Q: What does PBEsol on HSE06 geometries give for Pt on Ga's site in zinc-blende GaAs (F-43m) (charge 0, spin 3/2, about Td symmetry, nucleus: Pt with 4 As at 2.44 Å, part of the defect and with the most spin) (remark: transition-metal guests' couplings missed their lab check; the ground state is unsure; much of the isotropic part may be the PAW potential's error; the orbital term is left out, and may be large)?
A: The isotropic hfcc for ¹⁹⁵Pt is -205 MHz.

Q: What does PBEsol on HSE06 geometries give for the Pt interstitial in hexagonal GaN (charge +1, spin 1/2, about C1 symmetry, nucleus: Pt with 3 N at 1.95 to 2.45 Å and 5 Ga at 2.23 to 2.67 Å, part of the defect and with the most spin) (remark: transition-metal guests' couplings missed their lab check; much of the isotropic part may be the PAW potential's error; the orbital term is left out, and may be large)?
A: The isotropic hfcc for ¹⁹⁵Pt is -446 MHz.